Crystal	Space group	Case	Functional	Result
MgZn₃O₄	P3m1	(0001) in-plane biaxial strain of +1%, no out-of-plane cell relaxation	rigid-ion Morse (force field)	total energy per atom referenced to zero strain 2.352 meV per atom; average in-plane stress (tensile positive) 3.152 GPa
In2GeHfO7	Cm	+3% biaxial strain in the (001) plane	MACE-MPA-0 (machine-learned potential)	total energy per atom referenced to zero strain 15.61 meV per atom; average in-plane stress (tensile positive) 5.561 GPa
MoS2	-	sheet, -2.4% biaxial strain in its plane	GFN1-xTB (tight binding)	total energy per atom referenced to zero strain 12.63 meV per atom; average in-plane stress (tensile positive) -2.844 N/m
In₂AlN₃	Cmc2₁	+1% (001) biaxial strain	SevenNet-0 (machine-learned potential)	total energy per atom referenced to zero strain 2.418 meV per atom; average in-plane stress (tensile positive) 2.716 GPa